Crystal  Space group  Case  Theory  Near-Fermi-level density of states (DOS, window half-width ≈ 0.4 eV) [states/eV per atom]
intermetallic CaLaPdCu  F-43m, No. 216  Lu_La, 1/8 substitution  r²SCAN+SOC  0.614